DFT results

DFT (r2SCAN) run on melt-quenched amorphous InGaZnO4 (quench rate 270 K/ps), O atom (bonded to 2 In and 2 Zn at 2.00 to 2.18 Å), non-defective cell, melt-quench realization 5 (remark: such values missed their lab check; a learned potential made the glass) finished: ¹⁷O C_Q = 1.72 MHz, electric field gradient asymmetry parameter = 0.76
DFT (r2SCAN) run on amorphous phase of In-Ga-Zn-O with 1:3:2 cation stoichiometry, O atom (bonded to 1 Ga and 3 Zn; 3.13 Å from the defect) at an O vacancy (charge +2; the missing O was bonded to 1 In, 1 Ga and 2 Zn; nearest metals In at 2.4 Å, Zn at 2.5 Å, Zn at 2.8 Å, Ga at 3.0 Å and Ga at 3.3 Å) (remark: such values missed their lab check; a learned potential made the glass) finished: ¹⁷O C_Q = -2.97 MHz, electric field gradient asymmetry parameter = 0.62
HSE06 on r2SCAN geometries run on amorphous phase of In-Ga-Zn-O with 5:1:6 cation stoichiometry, O atom (bonded to 4 Zn; 3.19 Å from the defect) at an O vacancy (charge 0; the missing O was bonded to 1 In, 1 Ga and 1 Zn; nearest metals Ga at 1.5 Å, Zn at 1.7 Å, In at 2.4 Å, Zn at 3.2 Å and In at 3.7 Å) (remark: such values missed their lab check; a learned potential made the glass; the sign means little, as η is near 1) finished: ¹⁷O C_Q = 2.64 MHz
LAK on r2SCAN geometries run on amorphous phase of In-Ga-Zn-O with 2:1:1 cation stoichiometry, O atom (bonded to 2 In and 2 Ga; to 2 In and 1 Ga without the defect; 3.33 Å from the defect) at an O vacancy (charge 0; the missing O was bonded to 2 In and 2 Zn; nearest metals In at 1.3 Å, In at 1.8 Å, Zn at 2.3 Å, Zn at 2.7 Å and Ga at 3.5 Å) (remark: such values missed their lab check; a learned potential made the glass; includes a lasting rearrangement of the glass) finished: ¹⁷O C_Q = -2.07 MHz